{"formula": "lithium tantalum niobium oxide (Li4Ta7Nb5O32)", "sg": "P1", "xc": "AM05", "computed energy band gap [eV]": 3.36}
{"formula": "Sc3Ru2Co", "sg": "Cmmm", "xc": "HSE06", "computed energy band gap [eV]": 0.00}
{"formula": "strontium aluminum arsenide (SrAl2As2)", "sg": "P63/mmc", "case": "(11-20)-oriented surface, 8.0 Å film", "xc": "HSE06", "computed energy band gap [eV]": 0.77}
{"formula": "Pt8Al intermetallic", "case": "(100)-oriented film, about 8 Å thick ({110} on the underlying cubic axes), with Cu for the outermost Pt", "xc": "HSE06", "computed energy band gap [eV]": 0.00}
{"formula": "WRhPtNi", "sg": "I-4m2", "case": "(100) surface, 9.5 Å film", "xc": "rev-vdW-DF2", "computed energy band gap [eV]": 0.00}
{"formula": "Mg4Pt2Ag intermetallic", "sg": "R-3m", "case": "(10-11)-oriented surface, 11.5 Å film", "xc": "HSEsol", "computed energy band gap [eV]": 0.00}
{"formula": "PdV2S2Se4", "sg": "C2/m", "xc": "optPBE-vdW", "computed energy band gap [eV]": 0.00}
{"formula": "HgGeSe (1 0 0)", "sg": "Pmn21", "case": "7.8 Å film", "xc": "PBEsol", "computed energy band gap [eV]": 0.51}
{"formula": "Ag12AlGa5 intermetallic", "sg": "P-62m", "xc": "HSE12s", "computed energy band gap [eV]": 0.00}
{"formula": "RbCdInCl6", "sg": "P312", "case": "(11-20) surface, 6.7 Å film", "xc": "LDA", "computed energy band gap [eV]": 3.10}
{"formula": "HfSTe", "sg": "Pm", "case": "2D form, 2 layers", "xc": "r2SCAN+D3(BJ)", "computed energy band gap [eV]": 0.00}
{"formula": "BaAg2 intermetallic", "sg": "P6/mmm", "case": "(11-20)-oriented surface, 7.2 Å film", "xc": "HSE12", "computed energy band gap [eV]": 0.00}
{"formula": "SrHN (1 1 0)", "sg": "Cmcm", "case": "12.0 Å film", "xc": "HSE06", "computed energy band gap [eV]": 2.07}
{"formula": "Mg3ZnAl intermetallic", "sg": "C2/m", "xc": "PBEsol", "computed energy band gap [eV]": 0.00}
{"formula": "Ni5Sn", "sg": "Cmmm", "xc": "HSE06", "computed energy band gap [eV]": 0.00}
{"formula": "Mg4ZrAg5 intermetallic", "sg": "P4/mmm", "case": "(1 1 0)-oriented surface, 8.9 Å film", "xc": "r2SCAN", "computed energy band gap [eV]": 0.00}